Computed values

amorphous In-Zn oxide (In:Zn = 1:2), O atom (bonded to 2 In and 2 Zn; 3.84 Å from the defect) at interstitial H (charge -1; as a hydroxyl; nearest metals Zn at 2.3 Å, Zn at 2.5 Å, In at 2.6 Å, In at 2.6 Å and In at 2.8 Å) | LAK on r2SCAN geometries (remark: such values missed their lab check; a learned potential made the glass; it may ionize in a larger cell; metals trap two of the electrons, and in HSE06 such forms are almost never as stable as charge +1; includes a lasting rearrangement of the glass) | NQCC C_Q for ¹⁷O: 2.76 MHz
perovskite (SrZrO3)_8 containing 1 Zr-site Al and 1 O-site F, lowest arrangement found, stress-free, space group P1, pseudocubic axes a ≤ b ≤ c | r2SCAN+rVV10 (remark: not checked against measurements) | lattice parameter along the a axis: 4.059 Å | lattice constant b: 4.063 Å | c-axis lattice constant: 4.080 Å | volume per formula unit: 67.29 Å^3 | average inter-octahedral bond angle at the shared anions: 158.2 deg | largest absolute difference between a cell angle and 90°: 0.1 deg
Al2SbAs (space group P-4m2, #115), B_As defect, an ordered alloy | HSE06 (remark: spin-orbit coupling matters here, and is left out; may be too deep) | ε(0/1-) − Ev: 0.26 eV | Ec − ε(0/1-): 1.08 eV | ε(1-/2-) − Ev: 0.50 eV | Ec − ε(1-/2-): 0.84 eV
SiH3Cl* → SiH2Cl* + H* on Co/Si-terminated CoSi(100) with 1.9 EtCp/nm² preadsorbed, 1.56 nm² cell | rev-vdW-DF2 (remark: this method missed its lab check on clean surfaces' barriers) | activation energy of the reverse reaction from the separately adsorbed products: 0.48 eV | apparent activation energy relative to the gas-phase reactant: -1.17 eV
hydroxylated β-Ga2O3(010) bearing 5.8 terminal and 5.8 bridging OH groups per nm², reaction O-H* + Sn(NMe2)4 → O-Sn(NMe2)3* + HNMe2 (first ligand exchange), 1.37 nm² cell | rev-vdW-DF2//r2SCAN+rVV10 (remark: r2SCAN+rVV10 missed its lab check on barriers; a lower path may exist) | ΔE‡ relative to the adsorbed reactants: 0.18 eV | E(TS) − E(separated reactants): -1.16 eV | backward activation energy from the adsorbed product complex: 0.47 eV
amorphous In-Zn mixed oxide with a molar In-to-Zn ratio of 2:1, O atom (bonded to 4 Zn; 2.56 Å from the defect) at an O vacancy holding two H (charge +2; as one H on metal and a hydroxyl; the missing O was bonded to 2 In and 2 Zn; nearest metals Zn at 2.2 Å, In at 2.2 Å, Zn at 2.3 Å, In at 2.6 Å and In at 2.9 Å) | r2SCAN (remark: not checked against measurements; a learned potential made the glass; includes a lasting rearrangement of the glass; without the cell's charged background, about 0.2 eV higher per unit of positive charge; with the core hole its sign may differ) | initial-state O 1s binding energy relative to the average for oxygen in the defect-free film: 0.43 eV | O 1s binding energy shift without final-state effects, relative to the same atom in the absence of the defect: 0.48 eV
thermal ALD of Al3Sc on Al/Sc-terminated Al3Sc(111) from Sc(acac)3, then AlH3(N(CH3)3), doses: 10 Pa for 2 s then 100 Pa for 10 s, with 5 s purges, acac: acetylacetonate | a mean-field microkinetic model on rev-vdW-DF2 (worse than guessing on published processes) (remark: this model missed its lab check; the model has no sink for the precursor's carbon, so any that stays limits growth; saturation is unsure, as dense layers rebuild the surface; the cycles deposit an excess of the co-reactant's metal, with solid AlN favoured) | net Sc deposition per ALD cycle at 300 °C: 0.0067 atoms/nm²
clean Ta(110), Hf atom (bonded to 4 Cl, and to 2 Ta of the surface) of intact adsorbed HfCl4, coverage 0.81 per nm² | r2SCAN ΔSCF on r2SCAN+rVV10 geometries (remark: its lab check passed, but had no case like this; partly dissociated, with a bond stretched by over 18%; its calibration, in a metal, may not carry over; less sure for a transition metal in a compound) | Hf 4f7/2 BE (vs. EF, one-point calibration to experiment): 15.07 eV
single Cl atom inserted into amorphous TiSi, in one cell, at the highest saddle of the easiest endless path, with nearby atoms Ti 2.27, Ti 2.32, Ti 2.34, Ti 2.51, Si 2.60 Å away, without zero-point energy | RPBE on rescaled r2SCAN geometries (remark: not checked against measurements; a site's energy may be too low, if the glass itself settled; a most stable site has a host atom moved to another place, and a lower one may have been missed; for H in metallic glasses such barriers are mostly above the measured ones; a learned potential made the glass) | Ea for diffusion: 2.55 eV
reactant complex of the gas-phase abstraction Ti(N(CH3)2)2Cl2 + H → Ti(N(CH3)2)2Cl + HCl, doublet | PBE0-D3(BJ)//ωB97X-D3(BJ) (remark: not checked against measurements) | H(298 K) − ΣH(free reactants, 298 K): -25.6 kJ/mol
gas-phase protonolysis of CpRh(butadiene) by HBr, giving Rh(CH2CHCHCH2)Br and CpH | PW6B95-D3(BJ)//ωB97X-D3(BJ) (remark: the same calculation in ωB97M-V missed its lab check on transition metals' reaction enthalpies) | H(products) − H(reactants) at 298 K: 76.8 kJ/mol
β-Si3N4(0001) with 6.0 OH and 6.0 NH per nm², band of the antisymmetric Si-N stretch of NH bonded to two Si (mixed with the Si-O stretch of OH bonded to Si; bend of OH bonded to Si; 11 modes per cell), 1.5 nm² cell | r2SCAN+rVV10 (remark: not checked against measurements) | IR band intensity per simulation cell (electric field along the surface normal): 62 km/mol
single Mn atom adsorbed on the Pt(111) surface at a biaxial tensile strain of 1.5% | r2SCAN+rVV10 (remark: not checked against measurements; the slab's magnetism may be an artefact) | lowest hopping diffusion barrier: 0.149 eV
gallium arsenide, B_Ga–V_As complex, charge 0, spin 1/2, about Cs symmetry, nucleus: Ga with 3 As at 2.50 to 2.62 Å and 1 Ga at 2.86 Å, 4.15 Å from the atom with the most spin, mean of 2 alike | DD-PBE0 on HSE06 geometries (remark: this charge is never the stable one; rough, as it's sensitive to the k-mesh; the isotropic part lacks core polarization) | isotropic hyperfine parameter a(⁶⁹Ga): 54.2 MHz | ⁶⁹Ga anisotropic hyperfine parameter b (A∥ = a + 2b): 1.26 MHz
molybdenum (space group Im-3m, #229), ordered substitutional alloy with Si occupying 1/16 of the Mo sites, neutral Mo15Si cell of symmetry Pm-3m, in tension along [100], other stresses relaxed | PBEsol (remark: not checked against measurements; earlier instabilities weren't tested) | ideal tensile strength σ_ideal at the first Cauchy stress maximum: 25.1 GPa | critical engineering strain εc at peak tensile stress: 12.5 % | relative change in theoretical tensile strength σth vs. the pure host: -16.6 %
BN (space group F-43m), Pt on B's site | DD-RSH-CAM | nearest-neighbour Pt–N distance, charge state -3: 1.95 Å | distance of the Pt atom from the lattice site, charge -3: 0.02 Å
one H atom on free-standing monolayer h-BN with a single B vacancy whose 3 rim atoms are replaced by O | transition-state theory on r2SCAN+rVV10 (remark: not checked against measurements; the atom probably desorbs more easily than it passes; rough, by a factor of ten or more; no tunnelling) | log10 of the rate constant in s⁻¹ for crossing the barrier through the sheet from the landing site at 25 °C: -10.3 | log₁₀ of the TST pre-exponential factor in s⁻¹ for through-sheet crossing from the landing site, 25 °C: 9.3 | log10 of the rate constant in s⁻¹ for crossing the barrier through the sheet from the landing site at 400 °C: 1.5 | log₁₀ of the TST pre-exponential factor in s⁻¹ for through-sheet crossing from the landing site, 400 °C: 10.2
reaction Rh(EtCp)(cod)* → Rh(cyclo[CCH2CH2CHCHCH2CH2CH])(EtCp)* + H* on Rh(211), cod: 1,5-cyclooctadiene | harmonic transition-state theory on r2SCAN+rVV10//rev-vdW-DF2 (remark: the same calculation in rev-vdW-DF2 missed its lab check on barriers; an adsorbate's ring lies on the surface, and has nearly left its metal; the slab's lower magnetic state isn't used) | log10 k_fwd (s⁻¹) at 200 °C: 9.1 | log10 k_fwd (s⁻¹) at 300 °C: 9.8 | log10 k_fwd (s⁻¹) at 400 °C: 10.3 | lg(k_rev/s⁻¹) at 300 °C, site-normalised, unit coverages: 4.7
thermal ALD of Ni on Ni(111) from Ni(Me-amd)2, then HCHO, doses: 10 Pa for 2 s then 100 Pa for 10 s, with 5 s purges, Me-amd: N,N'-dimethylacetamidinate | a mean-field microkinetic model on r2SCAN+rVV10//rev-vdW-DF2 (worse than guessing on published processes) (remark: this model missed its lab check; the model has no sink for the precursor's carbon, so any that stays limits growth; no growth of Ni, with solid C favoured; that may be false, as this functional puts deposition too far uphill) | net Ni deposition per ALD cycle at 100 °C: 0.00 atoms/nm² | net Ni deposition per ALD cycle at 200 °C: 0.00 atoms/nm² | net Ni deposition per ALD cycle at 300 °C: 0.097 atoms/nm²
Br at one N site 0.8 Å deep in the N-terminated ε-TaN(10-11) slab, Br relaxes off the site | rev-vdW-DF2 (remark: this method missed its lab check on pure metals; metastable, as the impurity lies lower away from the site) | substitution energy of Br for N, Br from gaseous HBr minus ½ H2, N returned to gaseous NH3 minus 3/2 H2: -0.24 eV | energy change on moving the impurity to this site from an equivalent site 4.8 Å below the surface: -7.80 eV
α-quartz SiO2(0001) with 9.7 geminal silanol groups/nm², dosed with 5.6 HCl/nm², one impact of a neutral 25 eV Ar atom, incident along the normal, on a line that passes 1.41 Å from Cl 2.6 Å above the top and 1.92 Å from H 2.7 Å above the top, slab at 0 K, at the moment of the greatest force on the projectile | r2SCAN (remark: not checked against measurements; one trajectory, not a mean) | relative potential energy (reference: substrate at rest, projectile far from the surface): 5.79 eV
elementary step SiCl4* → SiCl3* + Cl* on NiSi2(111) (Si termination) with CH2CHCH2 pre-adsorbed at 5.2 per nm², 1.15 nm² cell | optB88-vdW//rev-vdW-DF2 (remark: the same calculation in rev-vdW-DF2 missed its lab check on clean surfaces' barriers; the surface itself rearranges; the layer has a lower arrangement that the search missed; the search may have missed a lower arrangement of the layer; the barrier may be too low, as DFT didn't follow the whole path) | energy barrier for the surface reaction from the adsorbed initial state: 2.13 eV
polar orthorhombic (Pca21) ZrO2 with Ge on 3.12% of the cation sites and Ce on 3.12% of the cation sites, stress-free, one quasi-random Zr30GeCeO64 cell, uniform polarization reversal through the tetragonal structure | r2SCAN+rVV10 (remark: this method missed its lab check; real films switch at far lower fields) | ideal coercive field from the steepest point of the switching energy profile, forward: 7.2 MV/cm | homogeneous-switching coercive field from the path's steepest slope, backward: 7.6 MV/cm
amorphous phase of In-Ga-Zn-O with 1:2:1 cation stoichiometry, 12 non-hydroxyl O atoms (those within 4 Å of the defect) at interstitial H (charge -1; as a hydroxyl; nearest metals Zn at 2.5 Å, Ga at 2.5 Å, Ga at 2.6 Å, Zn at 2.9 Å and Ga at 3.1 Å) | r2SCAN (remark: not checked against measurements; a learned potential made the glass; it may ionize in a larger cell; metals trap two of the electrons, and in HSE06 such forms are almost never as stable as charge +1; includes a lasting rearrangement of the glass; without the cell's charged background, about 0.2 eV higher per unit of positive charge) | average initial-state O 1s BE shift vs. the same atoms in the defect-free cell: -0.32 eV